Computed values

According to PBE0-D3(BJ)/SMD//B3LYP-D4 with no outer waters, the aqueous conversion of [Ca(C2O4)(H2O)6] (dodecahedral, singlet, ligand bound by 2 carboxyl O) to [Ca(C2O4)(H2O)5] (pentagonal bipyramidal, singlet, ligand bound by 2 carboxyl O) (balanced by liquid water; ligand, in any protonation state: oxalate) (remark: not checked against measurements) has a standard Gibbs energy change at 25 °C of -11.8 kJ/mol.